Calculated properties

Calculations on Rb2CdO2 [Pbcn] with r2SCAN yield a formation energy of -1.25 eV atom⁻¹.
With HSE06, we obtain for arsenic anhydride (As2O5) [Pnna] a formation energy of -1.11 eV atom⁻¹. In experiments on As2O5 (P212121), the formation enthalpy is -221.1 kcal/mol (298 K).
Calculations on Lu6FeV5O24 [I-4m2] with r2SCAN+U yield a formation energy of -3.00 eV atom⁻¹.
Calculations on Zn2GaS3I [Pnma] with HSE06+D3 yield a formation energy of -0.77 eV atom⁻¹.
Calculations on Rb2MgAlGe2 [Pmma] with r2SCAN yield a formation energy of -0.10 eV atom⁻¹.
Calculations on BiInS3 [Pnma] with r2SCAN+rVV10 yield a formation energy of -0.59 eV atom⁻¹.
Calculations on BaRu2As2 [P4/nmm] with r2SCAN yield a formation energy of -0.52 eV atom⁻¹.
With r2SCAN, we obtain for Hf4Zr5N10 [P6_3/mmc] a formation energy of -1.83 eV atom⁻¹.